{"formula": "GaHf₄Zn", "sg": "P4/mcc, #124", "case": "Tl_Ga, 1 of 4 replaced", "xc": "r2SCAN+SOC", "remark": "doubtful: it includes the strain energy of another functional's geometry", "ΔE_sub [eV]": 1.65}
{"formula": "TaCu2Al", "sg": "P4/mmm", "case": "(110) surface, 6.1 Å film", "xc": "optB88-vdW", "remark": "doubtful", "DOS near EF (about ±0.2 eV) [states/eV per atom]": 0.660}
{"formula": "OSc₃Zn", "sg": "Pm3̄m, #221", "case": "neutral V_Sc, 40-atom supercell, referenced to the pure elements", "xc": "DFT (PBEsol)", "defect formation energy [eV]": 1.97}
{"formula": "ordered Hf₀.₅Ti₀.₅C", "case": "(100) film, ≈10-Å-thick layer, film plane {110} in the underlying cubic frame, outermost Ti exchanged for Nb", "xc": "DFT (r2SCAN)", "DOS near EF (about ±0.2 eV) [states/eV per atom]": 0.379}
{"formula": "Cu₄Se₇Si₂TeZn₂", "sg": "P1, #1", "xc": "sX-LDA", "calculated band gap [eV]": 1.34}
{"formula": "Au₃NiPd₂Sn₆", "sg": "C2/m, #12", "xc": "DFT (PBEsol)", "volume per atom [Å^3/atom]": 20.3}
{"formula": "ordered Zr₀.₇₅Ti₀.₂₅N", "sg": "I4/mmm, #139", "case": "neutral Hᵢ, supercell of 32 atoms", "xc": "r2SCAN+SOC", "DOS near EF (about ±0.4 eV) [states/eV per atom]": 0.376}
{"formula": "palmierite-type Ba₃Nb₂O₈", "sg": "R3̄m, #166", "case": "Si_O (2-fold site), 1 of 32 replaced", "xc": "DFT (PBEsol)", "remark": "doubtful: two programs disagree under PBEsol", "maximum atom-resolved spin moment [μ_B]": 0.615}
{"formula": "(010) Hf₂NbO₈Ti surface", "sg": "Cmmm, #65", "case": "10.2 Å thick film", "xc": "DFT (r2SCAN)", "average nearest-neighbor distance [Å]": 1.981, "geometric slab thickness excluding atomic radii [Å]": 9.196, "separation of the closest pair of atoms [Å]": 1.888}
{"formula": "CsNaPb2Br6", "sg": "R3", "case": "neutral Pb vacancy (site 2 of 2), 40-atom cell", "xc": "DFT (r2SCAN)", "remark": "doubtful: the moment doesn't fit the electron count, so bands are partly filled on this k-mesh", "total spin magnetic moment of the cell [μ_B]": 0.506, "maximum atom-resolved spin moment [μ_B]": 0.060}
{"formula": "AgLuTe₂", "sg": "P4̄2₁m, #113", "xc": "DFT (PBEsol)", "calculated band gap [eV]": 0.75}
{"formula": "C₃N₆Y₂", "sg": "C2/m, #12", "case": "As_N (site 2 of 3), 16.7% As-doped", "xc": "r2SCAN0", "calculated widest gap in the density of states around EF [eV]": 2.966, "calculated E_LUMO − E_HOMO [eV]": 2.966}
{"formula": "AlC₂CrTi₄", "sg": "P6̄m2, #187", "xc": "DFT (r2SCAN)", "transverse elastic wave velocity in the polycrystal [km s⁻¹]": 4.721, "Debye temperature from elastic constants [K]": 647.7}
{"formula": "(010) AgBr₄H₂Rb surface", "sg": "I222, #23", "case": "8.1 Å thick film", "xc": "r2SCAN+D3(BJ)-ATM", "E_vac − E_CBM [eV]": 2.46}
{"formula": "(010) AlNb₅ surface", "sg": "Cmmm, #65", "case": "20.4 Å thick film", "xc": "PET-MAD-S 1.6 (machine-learned potential)", "surface formation energy [J/m2]": 2.55}
{"formula": "(110) Cl₅Cs₄Tl surface", "sg": "I4, #79", "case": "7.6 Å thick film", "xc": "DFT (r2SCAN)", "ionisation energy [eV]": 5.17}
{"formula": "PRbZn", "sg": "P6₃/mmc, #194", "xc": "optPBE-vdW", "calculated lowest direct bandgap [eV]": 0.680}
{"formula": "Al₃GaIn₂Sb₆", "sg": "P4̄m2, #115", "case": "neutral V_Sb (site 3 of 3), 24-atom supercell, referenced to the pure elements", "xc": "PET-OMAD-S (machine-learned potential)", "defect formation energy [eV]": 2.56}
{"formula": "Mg₂ScZn", "sg": "P4mm, #99", "case": "neutral Mg_Zn, 32-atom supercell, referenced to the pure elements", "xc": "MS-PBEl", "remark": "doubtful: it includes the strain energy of another functional's geometry", "defect formation energy [eV]": 0.77}
{"formula": "(110) BaPt₂Y surface", "sg": "P4/mmm, #123", "case": "5.0 Å thick film", "xc": "DFT (r2SCAN)", "remark": "doubtful", "DOS near EF (about ±0.2 eV) [states/eV per atom]": 0.493}
{"formula": "ordered In₀.₂₅Ga₀.₇₅Se", "sg": "P2/m, #10", "case": "sheet, 1L", "xc": "rVV10", "E_f [eV atom⁻¹]": -0.46}
{"formula": "TaNbN2", "sg": "P321", "xc": "r2SCAN-L", "DOS near EF (about ±0.4 eV) [states/eV per atom]": 0.123}
{"formula": "CaNi2In2", "sg": "C2/m", "xc": "DFT (r2SCAN)", "separation of the closest pair of atoms [Å]": 2.386}
{"formula": "CuIrTi₄", "case": "(110) film, ca. 8 Å thick, outermost copper exchanged for gold", "xc": "DFT (PBEsol)", "average nearest-neighbor distance [Å]": 2.623, "out-of-plane distance between the outermost atoms [Å]": 6.528, "nearest-neighbour distance from a substitution site to the rest of the slab [Å]": 2.678}